Simulation summary

formula & space group & method & result \\
\hline
K2Te2O7 & Imma & r2SCAN + spin-orbit coupling & valence-band spin-splitting energy 0.00 meV; valence-band spin-splitting strength α$_{v}$ 0.00 eV Å; spin-orbit-induced spin splitting in the conduction band 0.00 meV; conduction-band spin-splitting constant α 0.00 eV Å \\
As$_{2}$Ga$_{2}$K$_{2}$O$_{7}$ & P$\bar{3}$m1, trigonal & r2SCAN + spin-orbit coupling & valence-band spin-splitting energy 0.00 meV; valence-band spin-splitting strength α$_{v}$ 0.00 eV Å; spin-orbit-induced spin splitting in the conduction band 0.00 meV; conduction-band spin-splitting constant α 0.00 eV Å \\
C$_{10}$H$_{4}$O$_{9}$Sr$_{2}$ & C2/c, monoclinic & r2SCAN + spin-orbit coupling & valence-band spin-splitting energy 0.00 meV; valence-band spin-splitting strength α$_{v}$ 0.00 eV Å; spin-orbit-induced spin splitting in the conduction band 0.00 meV; conduction-band spin-splitting constant α 0.00 eV Å \\
CaCdCl$_{6}$Pb & P$\bar{3}$1c, trigonal & r2SCAN + spin-orbit coupling & valence-band spin-splitting energy 0.00 meV; valence-band spin-splitting strength α$_{v}$ 0.00 eV Å; spin-orbit-induced spin splitting in the conduction band 0.00 meV; conduction-band spin-splitting constant α 0.00 eV Å \\
C$_{6}$H$_{9}$ClN$_{2}$O$_{2}$ & C2/c, monoclinic & r2SCAN + spin-orbit coupling & valence-band spin-splitting energy 0.00 meV; valence-band spin-splitting strength α$_{v}$ 0.00 eV Å; spin-orbit-induced spin splitting in the conduction band 0.00 meV; conduction-band spin-splitting constant α 0.00 eV Å \\
Br$_{4}$In$_{2}$KNa & P2/m, monoclinic & r2SCAN + spin-orbit coupling & valence-band spin-splitting energy 0.00 meV; valence-band spin-splitting strength α$_{v}$ 0.00 eV Å; spin-orbit-induced spin splitting in the conduction band 0.00 meV; conduction-band spin-splitting constant α 0.00 eV Å \\
K2PbAs2O7 & R32 & r2SCAN + spin-orbit coupling & valence-band spin-splitting energy 0.00 meV; spin-orbit-induced spin splitting in the conduction band 22 meV; conduction-band spin-splitting constant α 0.36 eV Å \\
AtBr$_{2}$Y & C2/m, monoclinic & r2SCAN + spin-orbit coupling & valence-band spin-splitting energy 0.00 meV; valence-band spin-splitting strength α$_{v}$ 0.00 eV Å; spin-orbit-induced spin splitting in the conduction band 0.00 meV; conduction-band spin-splitting constant α 0.00 eV Å \\
Na2LiZnCl5 & Cmc21 & r2SCAN + spin-orbit coupling & valence-band spin-splitting energy 0.00 meV; spin-orbit-induced spin splitting in the conduction band 0.00 meV \\
KLaO$_{6}$Ti$_{2}$ & C2/c, monoclinic & r2SCAN + spin-orbit coupling & valence-band spin-splitting energy 0.00 meV; valence-band spin-splitting strength α$_{v}$ 0.00 eV Å; spin-orbit-induced spin splitting in the conduction band 0.00 meV; conduction-band spin-splitting constant α 0.00 eV Å \\
O$_{5}$Rb$_{2}$Ti$_{2}$ & C2/m, monoclinic & r2SCAN + spin-orbit coupling & valence-band spin-splitting energy 0.00 meV; valence-band spin-splitting strength α$_{v}$ 0.00 eV Å; spin-orbit-induced spin splitting in the conduction band 0.00 meV; conduction-band spin-splitting constant α 0.00 eV Å \\
As$_{2}$CuGa$_{3}$Te$_{2}$ & P$\bar{4}$m2, tetragonal & r2SCAN + spin-orbit coupling & valence-band spin-splitting energy 2 meV; valence-band spin-splitting strength α$_{v}$ 0.42 eV Å; spin-orbit-induced spin splitting in the conduction band 0.00 meV; conduction-band spin-splitting constant α 0.18 eV Å \\